When the (111) face of PbO [Im-3] is calculated with DFT-r2SCAN, the IP is 5.15 eV. When Pd2W4O11Te2 [I4/mmm] is calculated with DFT-r2SCAN, the enthalpy of formation is -1.79 eV per atom.